DD-r2SCANH gives a nitrogen atom occupying an oxygen lattice site (N(O)) in Li₆UO₆ (R-3m) (1 in every 24 substituted) a computed gap between the highest occupied and lowest unoccupied levels of 3.901 eV, a total magnetic moment per cell of 1 μB and a maximum local spin moment of 0.497 μB. PBEsol predicts that Sc₆Pd₂GaSn₃ (I4mm) has a computed band gap E_g of 0.00 eV. BEEF-vdW predicts that the neutral tin self-interstitial (Snᵢ) in ordered Sn₀.₁₂₅Ge₀.₇₅Si₀.₁₂₅ (R3m) (32-atom simulation cell) has a near-Fermi-level density of states (DOS, window half-width ≈ 0.4 eV) of 0.151 states/eV per atom. HSE03 predicts that the (11-20) surface of Sc4RhAu2Ag (R-3m) (7.1 Å film) has a near-Fermi-level density of states (DOS, window half-width ≈ 0.2 eV) of 0.599 states/eV per atom. BEEF-vdW predicts that LaScCu4 (P6/mmm) has a near-Fermi-level density of states (DOS, window half-width ≈ 0.4 eV) of 0.754 states/eV per atom. mBJ predicts that Sn₂SiS₄ (Cm) (remark: doubtful: the cells may differ in a second way, such as a distortion that only some of them made, so their differences needn't come from the stated change) has an electron band mass of 1.03 m₀. PBEsol gives the (001) surface of Y3Au2Ge4 (C2/m) (16.0 Å film) a work function of 4.02 eV. PBEsol predicts that a (001) slab of GdS₂ (P2₁/c) (d_slab = 3.9 Å) has an average nearest-neighbor distance of 2.459 Å, a separation of the film's two opposite outermost atomic planes of 2.996 Å and a separation of the closest pair of atoms of 2.129 Å. HSE06 predicts that a freestanding sheet of ordered MoTe₁.₂₅Se₀.₅S₀.₂₅ has a mixing energy relative to isostructural Mo₂SeS₃ and Mo₂Te₃Se sheets of 0.866 meV per atom. r2SCAN+SOC gives a neutral platinum vacancy (V(Pt)) in PtCu₃Al (R3m) (35-atom simulation cell, with respect to the elemental phases) (remark: doubtful: it includes the strain energy of another functional's geometry) an E_f of 1.63 eV. r2SCAN+D3(BJ) gives Sb substituting for Te (next to 2 Ga and 1 In) in In4Ga2Te3Se3 (Cm) (1 in 9) a ΔE_sub of 1.41 eV. SCAN+rVV10 gives an antimony atom occupying a selenium lattice site (Sb(Se)) in Co₃Se₄ (I4₁/amd) (1 in every 16 substituted) (remark: doubtful: it includes the strain energy of another functional's geometry) a ΔE_sub of 0.96 eV. PBEsol gives a lithium atom occupying a copper lattice site (Li(Cu)) in Ag₃Cu₂ (I4/mmm) (1 in every 10 substituted) a ΔE_sub of -0.40 eV. r2SCAN+rVV10 predicts that a (0001) slab of Sc₄Co₂Cu (R-3m) (d_slab = 7.0 Å) has a near-Fermi-level density of states (DOS, window half-width ≈ 0.2 eV) of 0.915 states/eV per atom. SG4 gives neutral indium on the gold site (In(Au)) (10-fold site) in Au₄In₂Sb (P2₁/m) (28-atom simulation cell) a near-Fermi-level density of states (DOS, window half-width ≈ 0.4 eV) of 0.407 states/eV per atom. PBEsol predicts that a tin atom occupying a gallium lattice site (Sn(Ga)) in a sheet of GaSF (1 in every 12 substituted) has a ΔE_sub of 1.79 eV. r2SCAN predicts that a (100) slab of Cu₂BSe₃ (Cmc2₁) (d_slab = 11.0 Å) has a near-Fermi-level density of states (DOS, window half-width ≈ 0.2 eV) of 0.606 states/eV per atom. BEEF-vdW gives AsP3 (R3m) a near-Fermi-level density of states (DOS, window half-width ≈ 0.4 eV) of 0.158 states/eV per atom. PBEsol+U predicts that VIn2AlO6 (R3) has a maximum local spin moment of 1.863 μB. r2SCAN+SOC predicts that Sc₄GaC₂Sb (P-6m2) (remark: doubtful: it includes the strain energy of another functional's geometry) has a ΔH_f of -0.80 eV per atom. PBEsol predicts that a neutral tellurium vacancy (V(Te)) (3-fold site) in a sheet of Sb₂Te₅ (supercell size: 35 atoms, chemical potential limit: Sb-rich) has an E_f of 0.85 eV. HSEsol predicts that a (100) slab of AgCuAl₂Te₄ (I-42m) (d_slab = 6.1 Å) has an electron affinity χ of 4.27 eV. r2SCAN+SOC gives a neutral platinum vacancy (V(Pt)) in Sc₃Pt₂Au (P4/mmm) (24-atom simulation cell, with respect to the elemental phases) an E_f of 2.52 eV. r2SCAN+D4 predicts that a (110) slab of ordered LiBr₀.₅I₀.₅ (I-42d) (d_slab = 6.4 Å) has an electron affinity χ of 1.59 eV. PBEsol+U+D3(BJ) predicts that a (100) slab of alpha-Na₂UO₄ (d_slab = 14.2 Å) has a surface energy γ of 0.89 J m-2. r2SCAN predicts that a neutral Mg vacancy in Mg4IrCu3 (P4/mmm) (32-atom cell) has a near-Fermi-level density of states (DOS, window half-width ≈ 0.4 eV) of 0.366 states/eV per atom. r2SCAN+rVV10 gives a molybdenum atom occupying a tantalum lattice site (Mo(Ta)) in TaCoSi (F-43m) (1 in every 8 substituted) a ΔE_sub of 1.60 eV. PBEsol gives neutral nickel on the titanium site (Ni(Ti)) in BaTiNiAs₂ (I-4m2) (25-atom simulation cell) (remark: doubtful: the moment doesn't fit the electron count, so bands are partly filled on this k-mesh) a computed gap between the highest occupied and lowest unoccupied levels of 0.000 eV. HSE06 gives a neutral Al vacancy (site 1 of 4) in WMoCuAl9 (P312) (36-atom cell, from the pure elements) (remark: doubtful: it includes the strain energy of another functional's geometry) an E_f of 2.03 eV. PBEsol gives Sc₆Bi₂SbSe₃ (C2/m) a v_L (polycrystal) of 4.596 km s⁻¹, an aggregate shear-wave velocity V_S of 2.622 km s⁻¹ and a θ_D from elastic constants of 307.6 K. SCAN+rVV10 predicts that Mg2Ag3In (P-3m1) (remark: doubtful: it includes the strain energy of another functional's geometry) has a ΔH_f of -0.22 eV per atom. r2SCAN+D4 gives a neutral hydrogen interstitial (Hᵢ) in Zn₃GaO₄ (I-42m) (32-atom simulation cell) a near-Fermi-level density of states (DOS, window half-width ≈ 0.4 eV) of 0.089 states/eV per atom.